Computed values

r²SCAN run on ordered Cd0.5Zn0.5S (010) (space group Cm, No. 8), slab thickness = 3.9 Å finished: ionization energy = 6.2 eV
GGA-PBEsol run on Ta3Fe7CoSn (space group R3m, No. 160) finished: formation energy = -0.2 eV/atom
r²SCAN run on Sc3PdAg3O8 (space group C2/m, No. 12), neutral Sc-site vacancy (VSc) (site 1 of 2), cell size N_atoms = 30 finished: mean outward shift of the defect site's first shell of neighbours = 0.167 Å, largest shift of a host atom = 0.304 Å
r²SCAN run on Sc2TaBC (space group C2, No. 5) finished: bulk modulus = 124 GPa
TM run on D022 NbAl3 (space group I4/mmm), (100) surface, 7.6 Å film finished: work function = 4.4 eV
r2SCAN+SOC run on TiPt6Sn (space group P4/mmm, No. 123) finished: density of states within about 0.4 eV of the Fermi level = 0.399 states/eV per atom
rVV10 run on ordered Hf2Ta0.5Nb0.5Se3Te3 (space group P1, No. 1) finished: formation energy = -0.8 eV/atom
GAM run on TiGe2 (space group P6222), (11-20) surface, 10.6 Å film finished: theoretical band gap = 0.0 eV; vs measured: bulk TiGe2 (Fddd): band gap 0 eV (metallic, no gap)